DFT results

Fe2Pt3Si (space group C2/m), double counting: fixed, bands: r2scan, kelvin: 600 by r²SCAN+DMFT at 600 K with a fixed double counting => magnetic ions' share of the states at the poorer edge of the gap by DMFT, taken as 0 if there is no gap or a wide band sets it 0.00 %, mean lasting moment of the Fe atoms by DMFT 2.53 μB
CuNbO₄ (space group Pbcm) by DFT-r2SCAN => magnetic moment 0.00 μB per atom
antiperovskite Mn₃GaC, double counting: fixed, bands: r2scan, kelvin: 600 by r²SCAN+DMFT at 600 K with a fixed double counting => magnetic ions' share of the states at the poorer edge of the gap by DMFT, taken as 0 if there is no gap or a wide band sets it 0.00 %
Sr₂YBiSe₅ (space group C2) by DFT-r2SCAN => formation energy -1.73 eV per atom
Au₅SbS₄ (space group P-1) by r²SCAN+rVV10 => theoretical band gap 0.98 eV
BaBiSbSe2 (space group P4/nmm) by DFT-r2SCAN => magnetic moment 0.00 μB per atom
NiPd₅P (space group P4/mmm) by DFT-r2SCAN => density 10.12 g/cm³, energy above competing phases 44 meV/atom, cohesive energy 4.35 eV/atom, states at Fermi level 0.37 per eV per atom
Ni₃Pd₅Ag (space group I4mm) by DFT-r2SCAN => magnetic moment 0.47 μB per atom
Li₅NiN₂ (space group P-3m1), double counting: fixed, bands: r2scan, kelvin: 600 by r²SCAN+DMFT at 600 K with a fixed double counting => magnetic ions' share of the states at the poorer edge of the gap by DMFT, taken as 0 if there is no gap or a wide band sets it 52 %
Cu₂PtSi (space group Pnma) by DFT-r2SCAN => density 11.11 g/cm³, energy above competing phases 156 meV/atom, cohesive energy 4.72 eV/atom, states at Fermi level 0.33 per eV per atom
MgGa₂GeO₆ (space group P-1) by DFT-r2SCAN => density 5.18 g/cm³, energy above competing phases 10 meV/atom, cohesive energy 5.04 eV/atom
YIrW₃O₁₂ (space group R-3), (01-12) face by DFT-r2SCAN => ionization energy 6.43 eV
NiTiSiO₅ (space group P1) by r²SCAN+U => magnetic moment 0.00 μB per atom
ScPd₄Ga₃ (space group R3) by DFT-r2SCAN => shear modulus 50 GPa, Young's modulus 134 GPa
LiMgRhH₆ (space group F-43m) by DFT-r2SCAN => magnetic moment 0.00 μB per atom
La₄Fe₃Ru (space group R-3m) by DFT-r2SCAN => shear modulus 10 GPa, Young's modulus 27 GPa
CoGaSb₂ (space group Cm) by r²SCAN+rVV10 => density 7.46 g/cm³, energy above competing phases 167 meV/atom, cohesive energy 3.42 eV/atom, states at Fermi level 0.42 per eV per atom
GdBrF (space group P6₃mc) by r²SCAN+rVV10 => volume 21.7 Å³ per atom
GaCrGeS₅ (space group P3m1) by r²SCAN+rVV10 (remark: the magnetic order is undecided) => magnetic moment 0.26 μB per atom
ZnNbF6 (space group Pnma) by r²SCAN+rVV10 (remark: the magnetic order is undecided) => largest atomic moment 0.50 μB, magnetisation 0.00 T, lead of parallel spins over the best other order 0.0 meV per magnetic atom
LaSc3InN5 (space group R3m) by DFT-r2SCAN => density 5.90 g/cm³, energy above competing phases 153 meV/atom, cohesive energy 5.72 eV/atom
Gd₂TaO₅ (space group C2/m) by DFT-r2SCAN => formation energy -3.46 eV per atom
boron bismuthide (space group Cmme) by r²SCAN+rVV10 => volume 19.4 Å³ per atom
CsEuScF7 (space group Cmcm) by r²SCAN+rVV10 (remark: the magnetic order is undecided) => magnetic moment 0.60 μB per atom
HfTa₃Mn₃Fe₄Zn (space group P3m1) by DFT-r2SCAN => shear modulus 95 GPa, Young's modulus 234 GPa
Co₂Pd₃ (space group I4/mmm) by DFT-r2SCAN => formation energy 0.01 eV per atom
Sr₂Nb₂O₅ (space group Cmcm) by DFT-r2SCAN => formation energy -2.88 eV per atom
La₃Co₁₄Ir (space group P-62m) by DFT-r2SCAN => magnetisation μ0M in r2SCAN 0.99 T, self-consistent anisotropy field in r2SCAN 8.0 T, self-consistent bound on the energy product in r2SCAN 193 kJ/m³, self-consistent magnetic hardness κ in r2SCAN 2.01
Cr₃Mo₃N₅ (space group Cm) by DFT-r2SCAN => shear modulus 142.5 GPa, Young's modulus 369 GPa
LaPa₃O₄ (space group Pm-3m) by DFT-r2SCAN => theoretical band gap 0.00 eV
Sc2TiMn3Si3 (space group Amm2) by DFT-r2SCAN => formation energy -0.65 eV per atom
calcium manganite (space group Cmcm) by DFT-r2SCAN => shear modulus 116 GPa, Young's modulus 286 GPa